DFT results

r²SCAN predicts that a neutral H interstitial in ordered Mg₀.₂Zn₀.₈O [Cm, #8] (30-atom cell) has a largest shift of a host atom of 0.364 Å.
PET-OMAD-S (machine-learned potential) gives the (111) surface plane of In₃Lu [Pm3̄m, #221] (5.2 Å film) a surface energy of 0.72 J/m².
GFN1-xTB (tight binding) gives ordered In₀.₂₅Ga₀.₂₅Al₀.₅P₀.₇₅As₀.₂₅ [Cm, #8] an energy of mixing from Ga2Al2P3As and In2Al2P3As in the Cm structure of -42.00 meV/atom.
GGA-PBEsol predicts that a neutral H interstitial in BaNa₄S₂Br₂ [P4/mmm, #123] (36-atom cell, from the pure elements) has a defect formation energy of 1.51 eV.
TPSS predicts that TaGe2 [P3212] has a density of states within about 0.4 eV of the Fermi level of 0.319 states/eV per atom.
GGA-PBE gives rhombohedral Sb [R3̄m, #166] (remark: doubtful) a density of states within about 0.4 eV of the Fermi level of 0.180 states/eV per atom.
PET-MAD-S 1.6 (machine-learned potential) predicts that Y substituting for Pa in PaN [Fm-3m] (1 in 27) has a substitution energy of 0.29 eV.
PET-OMAD-S (machine-learned potential) predicts that the (010) surface plane of Ta₂O₅ [Pmmn, #59] (6.5 Å film) has a surface energy of 0.78 J/m².